{"formula": "tetragonal NaLaHfSnO₆", "sg": "No. 82", "xc": "SevenNet-0 (machine-learned potential)", "volume [Å³/atom]": 13.4}
{"formula": "monoclinic TaVH (0 1 0)", "sg": "No. 8", "case": "8.0 Å thick film", "xc": "WC", "density of states within about 0.2 eV of the Fermi level [states/eV per atom]": 0.820}
{"formula": "trigonal CrMnTe₂ (10-10)", "sg": "No. 164", "case": "10.6 Å thick film", "xc": "GGA-PBE", "work function [eV]": 4.43}
{"formula": "HfZr₂Sn₃Se₁₂", "case": "two-dimensional crystal", "xc": "GGA-PBE", "density of states within about 0.4 eV of the Fermi level [states/eV per atom]": 0.228, "energy of mixing from HfSnSe4 and ZrSnSe4 as such sheets [meV/atom]": 0.015}
{"formula": "monoclinic SnPtS₂Se₂", "sg": "No. 10", "case": "two-dimensional crystal, layer count 3", "xc": "LDA", "electron affinity [eV]": 5.06}
{"formula": "rutile TiO2", "sg": "P42/mnm", "case": "(110) surface, 9.7 Å film", "xc": "GGA-PBEsol", "theoretical smallest direct gap [eV]": 1.423, "expt.": "bulk TiO2 (rutile, P42/mnm): smallest direct gap = 3.2 eV"}
{"formula": "trigonal Mg₂ZnO₃", "sg": "No. 156", "case": "point defect In_Zn (site 1 of 2), 1/6 substitution", "xc": "revPBE", "remark": "doubtful: it includes the strain energy of another functional's geometry", "substitution energy [eV]": 1.32}
{"formula": "hexagonal LiPd (11-20)", "sg": "No. 187", "case": "9.6 Å thick film", "xc": "GGA-PBE", "remark": "doubtful: it includes the strain energy of another functional's geometry", "surface energy [J/m2]": 1.11}
{"formula": "orthorhombic Zr₂TiGeO₈", "sg": "No. 47", "case": "point defect N_O (next to 2 Ge and 1 Zr), 1/24 substitution", "xc": "GGA-PBE", "remark": "doubtful", "theoretical widest gap near the Fermi level [eV]": 1.026, "theoretical gap between filled and empty levels [eV]": 1.026}
{"formula": "tungsten disilicide", "case": "(001)-oriented film, ~12 Å thick, outermost Si replaced by As", "xc": "GGA-PBEsol", "work function [eV]": 4.90}
{"formula": "ferroelectric orthorhombic hafnium oxide (1 0 0)", "case": "7.8 Å thick film", "xc": "GGA-PBE", "electron affinity [eV]": 3.02, "expt.": "HfO2 (phase not stated): electron affinity = 2.7 eV"}
{"formula": "rhombohedral zirconium monochloride", "sg": "No. 166", "xc": "LDA", "mean Fermi velocity [10⁵ m/s]": 2.514}
{"formula": "orthorhombic PtSn₄", "sg": "No. 68", "xc": "r²SCAN", "density of states within about 0.4 eV of the Fermi level [states/eV per atom]": 0.315}
{"formula": "cubic trichromium silicide (1 1 0)", "sg": "No. 225", "case": "6.0 Å thick film", "xc": "r²SCAN", "remark": "doubtful: it includes the strain energy of another functional's geometry", "surface energy [J/m2]": 2.22}
{"formula": "monoclinic rubidium fluorosulfite", "sg": "No. 11", "case": "point defect H_O, doped with 25% hydrogen", "xc": "GGA-PBEsol", "remark": "doubtful", "theoretical widest gap near the Fermi level [eV]": 1.560}
{"formula": "HfSiO4", "sg": "I41/amd", "case": "As substituting for O, 1 in 24", "xc": "GGA-PBE", "lattice constant c [Å]": 6.132, "mean distance from the doped site to its nearest neighbour [Å]": 2.140, "change in volume per atom [%]": 4.999}
{"formula": "cubic Hf₄CN₃", "sg": "No. 221", "case": "neutral point defect V_Hf (next to 2 C and 4 N), calculated in a cell of 32 atoms", "xc": "r²SCAN", "mean outward shift of the defect site's first shell of neighbours [Å]": 0.078, "largest shift of a host atom [Å]": 0.081}
{"formula": "D022 titanium trialuminide (1 0 0)", "case": "9.6 Å thick film", "xc": "MEAM (force field)", "surface energy [J/m2]": 1.50}
{"formula": "monoclinic Ga₄TeSe₃", "sg": "No. 8", "xc": "r²SCAN", "remark": "doubtful: it includes the strain energy of another functional's geometry", "energy of formation [eV/atom]": -0.61}
{"formula": "hexagonal WMoSb₂ (11-20)", "sg": "No. 187", "case": "3.6 Å thick film", "xc": "AM05", "density of states within about 0.2 eV of the Fermi level [states/eV per atom]": 1.736}
{"formula": "monoclinic AlGaAs₂ (0 1 0)", "sg": "No. 8", "case": "17.9 Å thick film", "xc": "optB88-vdW", "remark": "doubtful: it includes the strain energy of another functional's geometry", "surface energy [J/m2]": 0.75}
{"formula": "rhombohedral Cd₂PI", "sg": "No. 160", "xc": "PET-MAD-S 1.6 (machine-learned potential)", "bulk modulus [GPa]": 27}
{"formula": "Mg2HfSiO6", "sg": "R3", "case": "neutral Mg-on-Si antisite, 40-atom cell", "xc": "GGA-PBEsol", "net spin moment of the cell [μB]": 2, "largest spin moment on one atom [μB]": 0.149}
{"formula": "trigonal CaMg₂Bi₂ (11-20)", "sg": "No. 164", "case": "9.5 Å thick film", "xc": "HSE06@PBE", "theoretical smallest direct gap [eV]": 1.101}
{"formula": "moganite (silica)", "sg": "No. 15", "case": "(0 0 1) surface, 10.3 Å thick film", "xc": "r²SCAN", "surface energy [J/m2]": 2.38, "expt.": "SiO2 (amorphous): mean surface energy = 0.27 J/m² (surface enthalpy)"}
{"formula": "HfTa2NbC4", "sg": "C2/m", "xc": "r²SCAN", "lattice constant a [Å]": 10.58, "lattice constant b [Å]": 3.186, "lattice constant c [Å]": 5.518, "density [g/cm³]": 12.36, "mean distance to the nearest neighbour [Å]": 2.235, "β of the conventional cell [°]": 100.0}
{"formula": "orthorhombic Re₂MoO₉", "sg": "No. 65", "case": "point defect F_O (site 3 of 4), doped with 5.56% fluorine", "xc": "GGA-PBEsol", "lattice constant a [Å]": 7.337, "lattice constant b [Å]": 12.75, "lattice constant c [Å]": 3.804, "mean distance from the doped site to its 2 nearest neighbours [Å]": 1.992, "change in volume per atom [%]": 0.507}
{"formula": "CdZn4S5", "sg": "Cm", "case": "neutral Zn vacancy (site 4 of 4), 30-atom cell", "xc": "GGA-PBE", "remark": "doubtful: the moment doesn't fit the electron count, so bands are partly filled on this k-mesh", "net spin moment of the cell [μB]": 0.809, "largest spin moment on one atom [μB]": 0.105}
{"formula": "trigonal Mg₂SSe (11-20)", "sg": "No. 156", "case": "10.4 Å thick film", "xc": "HSE06@PBE", "theoretical band gap [eV]": 3.93}
{"formula": "tetragonal SnSiO₄", "sg": "No. 113", "xc": "HSE06@PBE", "theoretical widest gap near the Fermi level [eV]": 3.930, "theoretical gap between filled and empty levels [eV]": 3.930}
{"formula": "thorium brannerite (ThTi₂O₆)", "case": "(0 1 0) surface, 7.6 Å thick film", "xc": "HSE", "theoretical smallest direct gap [eV]": 4.768}
{"formula": "rhombohedral niobium diselenide", "sg": "No. 166", "xc": "PBE+D3(BJ)", "theoretical band gap [eV]": 0.00, "expt.": "NbSe2 (2H, P63/mmc): band gap = 0 eV (a metal, no gap)"}